Nb<sub>4</sub>GaGe (space group P4/mcc)
functional: hybrid DFT (HSE06)
calculated bandgap energy: 0.00 eV

D019 MoIr<sub>3</sub>, (0001) surface, 4.4 Å slab
functional: PBEsol+DMFT
calculated bandgap energy: 0.00 eV

Cd3S2Te (space group P63mc), (10-10) surface, 11.1 Å film
functional: hybrid DFT (HSE06)
calculated bandgap energy: 1.52 eV

MnAl (space group Pmma)
functional: PBEsol+SOC
calculated bandgap energy: 0.00 eV

ThFe<sub>2</sub>Ge<sub>2</sub> (space group I4/mmm), (101) surface, 7.5 Å slab
functional: hybrid DFT (HSE06)
calculated bandgap energy: 0.00 eV

YMoN<sub>3</sub> (space group C2/c)
functional: DFT (LDA)
calculated bandgap energy: 1.95 eV

Cs2PtF4Cl2 (space group I4/mmm), (100) surface, 13.9 Å film
functional: MGGAC
calculated bandgap energy: 2.95 eV

VSnS<sub>4</sub> (space group P2<sub>1</sub>/c), (001) surface, 12.4 Å slab
functional: DFT-PBEsol
calculated bandgap energy: 0.00 eV